Simulation summary

Formula & Case & Functional & Minimum Hirshfeld charge on a single N atom [e] & Maximum Hirshfeld atomic charge q$_{max}$(N) [e] & net atomic charge of oxygen in the Hirshfeld scheme [e] \\
\hline
gaseous N2O & name: nitrous oxide & ωB97X-D3(BJ) & -0.08 & 0.22 & -0.14 \\